Computed values

Task: estimate the LDA+U result for Bi2RuAlO6 (space group R-3).
Answer: magnetization M 0.10 μB/atom

Q: What does DFT (LDA) give for Sn2OF2 (space group C2/m) (remark: doubtful: it includes the strain energy of another functional's geometry)?
A: The formation energy per atom is -2.04 eV per atom.

Task: estimate the DFT (PBEsol) result for ordered Mg0.5Zn0.5O (space group C2/m) (-1.5% biaxial strain in the (001) plane).
Answer: maximum first-shell bond length around magnesium 2.137 Å and strain along the (001) plane normal 1.261 %

Task: estimate the MACE-MPA-0 (machine-learned potential) result for InGaTe2 (space group I222) (-0.8% biaxial strain in the (001) plane).
Answer: ΔE vs. the undeformed cell 0.600 meV per atom and average in-plane stress (tensile positive) -0.387 GPa